monoclinic HfO2(-111) hydroxylated to 2.3 OH/nm² at terminal sites and 2.3 OH/nm² at bridging sites, reaction [C6H6N]* + HfCl4 → Cl* + [C6H6N]HfCl3 at a full inhibitor layer of aniline (bound by aniline + OH* → C6H6N* + H2O; 4.6 per nm²), less one molecule per cell,, 1.31 nm² cell, gas at 10 Pa by transition-state theory on r²SCAN+rVV10 (remark: not checked against measurements; from a constrained structure, not a true saddle; the top may be a constrained point on the way into the layer; with estimated vibrations) → log10 of the net rate per site in s⁻¹, ignoring competing reactions (150 °C) 0.1, log10 of the net rate per site in s⁻¹, ignoring competing reactions (250 °C) -0.1, log10 of the net rate per site in s⁻¹, ignoring competing reactions (350 °C) -0.3